reaction Ru(chd)(CO)* → Ru(chd)* + CO* on Ru(10-15), chd: 1,3-cyclohexadiene by rev-vdW-DF2 (remark: this method missed its lab check) → forward activation barrier from the adsorbed reactant 0.15 eV
gas-phase reaction ZrBr2 → ZrBr + Br by a collision-limit estimate on PBE0-D3(BJ) (remark: not checked against measurements; a ground state's spin is unsure; spin-orbit coupling is treated only roughly) → log10(k∞,max/s⁻¹) at 200 °C -33.7, log10(k∞,max/s⁻¹) at 300 °C -25.1, log10(k∞,max/s⁻¹) at 400 °C -19.0
amorphous In-Ga-Zn oxide (In:Ga:Zn = 3:1:2), In atom (bonded to 5 O; 3.64 Å from the defect) at interstitial H (charge -1; as H on metal; nearest metals Zn at 1.8 Å, In at 1.8 Å, Ga at 2.3 Å, Zn at 2.6 Å and In at 3.5 Å) by HSE06 on r2SCAN geometries (remark: such values missed their lab check, which had only other elements; a learned potential made the glass; usually not the lowest form at this charge) → ¹¹⁵In nuclear quadrupole coupling constant (C_Q) -297 MHz
HfO2 (amorphous, bare surface), reaction SiMe3(NMe2) → SiMe3* + NMe2* (SiMe3(NMe2) = (dimethylamino)trimethylsilane), cell footprint 1.19 nm², gas pressure set to 10 Pa by transition-state theory on HSE06-D3(BJ)//r2SCAN+rVV10 (remark: r2SCAN+rVV10 missed its lab check on sticking probabilities; a lower path may exist; one patch of a glass that a learned potential made) → log10 of the net rate per site in s⁻¹ at 150 °C, for this reaction in the absence of competing ones 1.8, log10 of the net rate per site in s⁻¹ at 250 °C, for this reaction in the absence of competing ones 3.5, log10 of the net rate per site in s⁻¹ at 350 °C, for this reaction in the absence of competing ones 4.0, log10 of the net rate per site in s⁻¹ at 450 °C, for this reaction in the absence of competing ones 3.4
amorphous In-Ga-Zn oxide (In:Ga:Zn = 2:1:1), O atom (bonded to 3 In; to 3 In and 1 Zn without the defect; 3.44 Å from the defect) at an O vacancy (charge +2; the missing O was bonded to 2 In and 1 Ga; nearest metals In at 2.2 Å, Ga at 2.9 Å, Zn at 3.2 Å, In at 3.4 Å and Ga at 3.8 Å) by r2SCAN meta-GGA (remark: such values missed their lab check; a learned potential made the glass) → ¹⁷O quadrupole coupling C_Q (eQV_zz/h) 6.18 MHz, quadrupolar asymmetry 0.41
clean (110)-oriented NiAl surface, O atom (bonded to 2 Al and Ni of the surface; one of 3 alike) of reacted O3 (split into 3 × O (on Al and Ni)), coverage = 1.08/nm2 by r2SCAN+rVV10 (remark: other products may be lower) → adsorbate–substrate bond distance d(O–Al) 1.79 angstrom, adsorbate–substrate bond distance d(O–Ni) 2.02 angstrom, height above the topmost non-hydrogen atom of the adsorbate-free surface 1.0 angstrom
polar orthorhombic (Pca21) Hf0.5Zr0.5O2 with Al on 6.25% of the cation sites, Ge on 3.12% of the cation sites and compensating vacancies on 1.56% of the O sites, stress-free, one quasi-random Zr15Hf14Al2GeO63 cell, uniform polarization reversal through the tetragonal structure by r2SCAN+rVV10 (remark: the tetragonal structure is distorted) → volume per cation at the transition state 33.30 Å^3, calculated bandgap (at the transition state) 3.91 eV
amorphous indium gallium oxide with an atomic In:Ga ratio of 1:1, O atom (neighbours In at 2.16 Å (which has 6 O), In at 2.16 Å (6 O), In at 2.22 Å (5 O), In at 2.32 Å (4 O); 3.7 Å from the defect) at an O vacancy (charge 0; the missing O was bonded to 4 In; nearest metals In at 1.7 Å, In at 2.1 Å, In at 2.5 Å, In at 2.6 Å and Ga at 3.8 Å) by r2SCAN meta-GGA (remark: not checked against measurements; a learned potential made the glass; includes a lasting rearrangement of the glass; with the core hole its sign may differ) → O 1s BE shift (initial state only) vs. mean O BE of the defect-free film 0.16 eV, initial-state O 1s core-level binding energy shift relative to the same atom in the defect-free structure 0.41 eV
diamond cubic elemental silicon, hydrogen-iron pair (H_i–Fe_i), charge +1, spin 1, about Cs symmetry, nucleus: Si with 1 H at 1.64 Å, 4 Si at 2.36 to 2.55 Å and 1 Fe at 2.44 Å, 2.44 Å from the atom with the most spin by DD-PBE0 on HSE06 geometries (remark: the isotropic part lacks core polarization) → ²⁹Si Fermi contact term 19.2 MHz, ²⁹Si anisotropic HFCC A_aniso (A∥ = A_iso + 2A_aniso) -2.25 MHz
amorphous InGaZnO4 with a low mass density of 4.75 g cm⁻³, O atom (of a hydroxyl; neighbours Ga at 1.81 Å (which has 4 O), Zn at 1.98 Å (4 O); H at 0.966 Å; 0.97 Å from the defect) at interstitial H (charge +1; as a hydroxyl; nearest metals Ga at 2.4 Å, Zn at 2.6 Å, Ga at 3.2 Å, In at 3.2 Å and Ga at 3.4 Å) by LAK ΔSCF on r2SCAN geometries (remark: a learned potential made the glass; includes a lasting rearrangement of the glass; without the cell's charged background, about 0.2 eV higher per unit of positive charge) → O 1s core-level binding energy shift relative to the O average in the defect-free film 1.74 eV
pseudomorphic Ru overlayer on Hf(0001) by r2SCAN+rVV10 (remark: this method missed its lab check on wetting; the slab's magnetism may be an artefact) → energy per atom to add ML 1, referenced to strain-free bulk metal (negative if wetting) 0.05 eV, energy per atom to add ML 2, referenced to strain-free bulk metal 1.45 eV, energy per atom to add ML 3, referenced to strain-free bulk metal 0.73 eV, Δγ for the first monolayer, bulk-metal reference 0.08 J m⁻², average energy per atom to desorb the whole first monolayer as free atoms 6.62 eV, energy per atom to bury the first monolayer beneath the top substrate layer -0.46 eV
Si-H cleavage by HF2⁻(aq) in SiH2(SiH3)-H (cluster model for Si), extra explicit waters: 3, etchant: 1 M, mechanism: associative by DLPNO-CCSD(T)/CBS//B3LYP-D4 plus ωB97M-V/SMD solvation (remark: this method missed its lab check) → Δ‡G at 25 °C (greatest increase from the reactants or any preceding local minimum) 81.5 kJ mol⁻¹, lg(k/s⁻¹) per bond from Eyring theory at 25 °C and c(etchant) = 1 mol/L -1.5